DFT results

r2SCAN on PBEsol geometries predicts that randomly distributed substitutional Sn on Ta sites in Ta (space group Im-3m) (6.0 defects per 100 lattice sites) has an approximate percentage of the projected density of states at E_F on Ta atoms of 99 % and an approximate percentage of the projected density of states at E_F on Sn atoms of 1 %.
r2SCAN on PBEsol geometries gives randomly placed Co atoms on Ti sites in TiSi2 (space group Fddd) (11.9 per 100 lattice sites, or 36% of the Ti sites) an approximate percentage of the projected density of states at E_F on Ti atoms of 45 %, an approximate percentage of the projected density of states at E_F on Si atoms of 18 % and an approximate percentage of the projected density of states at E_F on Co atoms of 37 %.
r2SCAN on PBEsol geometries gives randomly distributed substitutional Ag on Al sites in Al3Sc intermetallic (space group Pm-3m) (concentration 8% on the aluminum sublattice, 5.8 per 100 sites overall) an approximate percentage of the projected density of states at E_F on Sc atoms of 68 %, an approximate percentage of the projected density of states at E_F on Al atoms of 25 % and an approximate percentage of the projected density of states at E_F on Ag atoms of 7 %.
r2SCAN on PBEsol geometries predicts that randomly distributed substitutional Sn on Si sites in CoSi2 (cobalt silicide) (space group Fm-3m) (concentration 18% on the silicon sublattice, 12.1 per 100 sites overall) has an approximate percentage of the projected density of states at E_F on Co atoms of 74 %, an approximate percentage of the projected density of states at E_F on Si atoms of 16 % and an approximate percentage of the projected density of states at E_F on Sn atoms of 10 %.